Simulation summary

Calculations on the (112̄0) surface plane of wurtzite boron nitride (12.7 Å film) with TPSS yield an ionization energy of 6.66 eV.